Calculated properties

(001)-cut slab of θ-Al$_2$O$_3$ (C2/m) with 6 cationic layers and vacuum on both sides, Miller indices based on a 11.8 × 2.9 × 5.6 Å unit cell, relaxed in-plane lattice constants, areas taken before relaxation, unpassivated | r²SCAN+rVV10 (remark: not checked against measurements) | energy of the crystal that it was cut from relative to the bulk α (corundum, R-3c) phase 76.9 meV per cation